DFT results

Q: What does PBE+D3(BJ) give for tetragonal AuCu₃Cl₄ in No. 139 (remark: doubtful)?
A: The density of states N(E) averaged over approximately EF ± 0.2 eV is 0.203 states/eV per atom.

Q: What does rev-vdW-DF2 give for TaMoSe2Te2 in P3m1 (+2.4% biaxial strain in the (0001) plane, other dimensions held)?
A: The density of states N(E) averaged over approximately EF ± 0.2 eV is 0.523 states/eV per atom, the strain energy per atom is 13.62 meV/atom and the average in-plane normal stress (+ tensile, − compressive) is 3.775 GPa.

Q: What does DFT-PBEsol give for tetragonal FeMnBa₂O₆ in No. 123?
A: The density of states N(E) averaged over approximately EF ± 0.2 eV is 0.340 states/eV per atom, the spin polarisation near the Fermi level is 49.64 % and the maximum atom-resolved spin moment is 2.843 μB.

Q: What does rev-vdW-DF2 give for hexagonal ordered Ta₀.₅Nb₀.₅N in No. 187 (+3% isotropic strain within the (0001) plane)?
A: The density of states N(E) averaged over approximately EF ± 0.2 eV is 0.224 states/eV per atom and the mean Fermi velocity ⟨vF⟩ is 4.878 10⁵ m/s.

Task: estimate the revPBE result for Zr6CN3 in R3 (+2.25% uniaxial strain along [0001]).
Answer: density of states N(E) averaged over approximately EF ± 0.2 eV 0.631 states/eV per atom

Q: What does DFT-PBE give for hexagonal Ti₂SrBaS₆ in No. 187 (remark: doubtful)?
A: The density of states N(E) averaged over approximately EF ± 0.2 eV is 0.200 states/eV per atom.

Task: estimate the DFT (LDA) result for antiferrodistortive TiEuO₃ (under biaxial strain of +2.4% in the (001) plane, other dimensions fixed) (remark: doubtful).
Answer: density of states N(E) averaged over approximately EF ± 0.2 eV 0.817 states/eV per atom and spin polarisation near the Fermi level 71.77 %

Task: estimate the DFT-PBE result for B20 MnSi in No. 198 (-1.5% isotropic strain within the (001) plane).
Answer: density of states N(E) averaged over approximately EF ± 0.2 eV 0.624 states/eV per atom, spin polarisation near the Fermi level -48.21 %, maximum atom-resolved spin moment 0.990 μB and average in-plane normal stress (+ tensile, − compressive) -6.992 GPa
In experiments on unstrained MnSi (B20, P213), the ordered moment is 0.4 μB (for Mn, approximate, low-temperature helical phase).

Q: What does r2SCAN+rVV10 give for trigonal WTaSe₂S₂ in No. 156?
A: The density of states N(E) averaged over approximately EF ± 0.2 eV is 0.409 states/eV per atom.

Task: estimate the DFT-PBE result for α-Zr (-1.5% isotropic strain within the (101̄0) plane).
Answer: density of states N(E) averaged over approximately EF ± 0.2 eV 1.028 states/eV per atom, strain energy per atom 5.340 meV/atom and average in-plane normal stress (+ tensile, − compressive) -2.172 GPa

Q: What does DFT (LDA) give for orthorhombic Ni₅PtFeMn in No. 47?
A: The density of states N(E) averaged over approximately EF ± 0.2 eV is 0.800 states/eV per atom, the spin polarisation near the Fermi level is -27.65 % and the maximum atom-resolved spin moment is 3.233 μB.

Task: estimate the DFT-PBE result for monoclinic Pt₃CoSi₄ in No. 6 (+1.5% shear deformation between [010] and [001]).
Answer: density of states N(E) averaged over approximately EF ± 0.2 eV 0.289 states/eV per atom, strain energy per atom 1.066 meV/atom and τ 1.557 GPa

Q: What does DFT-PBE give for RhNi2 in P-3m1?
A: The density of states N(E) averaged over approximately EF ± 0.2 eV is 1.458 states/eV per atom, the mean Fermi velocity ⟨vF⟩ is 2.942 10⁵ m/s, the spin polarisation near the Fermi level is -56.22 % and the maximum atom-resolved spin moment is 0.837 μB.

Q: What does DFT-PBEsol give for orthorhombic Al₂CuIr in No. 67?
A: The density of states N(E) averaged over approximately EF ± 0.2 eV is 0.080 states/eV per atom.

Q: What does WC give for orthorhombic Sn₈AuPd in No. 21?
A: The density of states N(E) averaged over approximately EF ± 0.2 eV is 0.419 states/eV per atom.

Task: estimate the DFT-PBEsol result for a free-standing 2D crystal of WSnS₂Se₂.
Answer: density of states N(E) averaged over approximately EF ± 0.2 eV 0.320 states/eV per atom